Simulation summary

Pb3C2Ge (space group P3m1), (11-20) surface, 4.0 Å film; PBE; surface energy γ 0.5 J m-2
Ni2LaSi (space group R-3m, #166), (11-20)-oriented surface, 4.0 Å thick layer; PBEsol; surface energy γ 1.6 J m-2
alpha-LaC2, (001)-oriented surface, 9.8 Å thick layer; r²SCAN+D3(BJ) (remark: doubtful: it includes the strain energy of another functional's geometry); surface energy γ 1.1 J m-2
Pd4S (space group P-421c), (001) surface, 11.1 Å film; r2SCAN; surface energy γ 1.4 J m-2
hcp Cu (space group P63/mmc), (0001) surface, 8.3 Å film; PBEsol; surface energy γ 1.6 J m-2; vs experiment: Cu (fcc, Fm-3m): mean surface energy = 1.75 J/m²
CaF2-type NiSi2, (111)-oriented surface, 6.2 Å thick layer; PBE (remark: doubtful: it includes the strain energy of another functional's geometry); surface energy γ 1.0 J m-2
Ta3Nb2C5 (space group Immm), (010) surface, 6.7 Å film; PET-OMat-S (machine-learned potential); surface energy γ 1.2 J m-2
InGaAsSb (space group R3m, #160), (11-20)-oriented surface, 8.6 Å thick layer; PBE (remark: doubtful: it includes the strain energy of another functional's geometry); surface energy γ 0.4 J m-2
α-Zr (space group P63/mmc, #194), (0001)-oriented surface, 10.2 Å thick layer; ADP (force field); surface energy γ 0.9 J m-2; vs experiment: Zr (α (hcp), P63/mmc): mean surface energy = 1.9 J/m²
Mn2Sb (space group P4/nmm, #129), (100)-oriented surface, 7.7 Å thick layer; SevenNet-l3i5 (machine-learned potential) (remark: not the ground state); surface energy γ 1.2 J m-2
GaCa2Sb (space group Amm2, #38), (010)-oriented surface, 9.2 Å thick layer; PET-OMAD-S (machine-learned potential); surface energy γ 0.7 J m-2
In2BAlN4 (space group I-4, #82), (100)-oriented surface, 11.4 Å thick layer; PBEsol; surface energy γ 2.4 J m-2
L21 SnFeRu2, (110)-oriented surface, 6.5 Å thick layer; PBEsol; surface energy γ 2.0 J m-2
MoW2 (space group I4/mmm, #139), (001)-oriented surface, 9.4 Å thick layer; WC (remark: doubtful: it includes the strain energy of another functional's geometry); surface energy γ 4.3 J m-2
Ge2Sb2Te5 (space group Cm, #8), (010)-oriented surface, 12.2 Å thick layer; WC (remark: doubtful: it includes the strain energy of another functional's geometry); surface energy γ 0.3 J m-2
B2Te5 (space group I4/m), (100) surface, 16.0 Å film; PBE; surface energy γ 0.2 J m-2